DFT results

Within hybrid DFT (HSE06), Hf2ZnC (hafnium zinc carbide) (Cmcm, orthorhombic) (remark: doubtful: it includes the strain energy of another functional's geometry) is found to have a ΔHf of -0.68 eV/atom.